DFT results

With HISS, we obtain for hydrogen interstitial close to the amorphous La2O3/amorphous SiO2 interface (4.0 Å from interface 1 in a-La2O3, coordinated by 1 La and 1 O in the +1 charge state and by 3 La in the -1 charge state) (remark: one site in one model; a metastable level in HSE06; includes a wider rearrangement of the stack; the H stays a proton, with its electrons on the stack's own atoms; a charge may be bound only by the small cell; the same calculation in HSE06 missed its lab check) a defect level (0/-1) above E_V of a-La2O3 of 3.12 eV.